With DD-PBE0 on HSE06 geometries, we obtain for interstitial C in monoclinic ZrO2 (space group P21/c) (charge +3, spin 1/2, about C1 symmetry, nucleus: Zr with 7 O at 2.03 to 2.25 Å and 1 C at 2.65 Å, 2.65 Å from the atom with the most spin) (remark: this charge is never the stable one; the sign means little, as η is near 1) a quadrupole interaction constant eQV_zz/h for zirconium-91 of -35.8 MHz.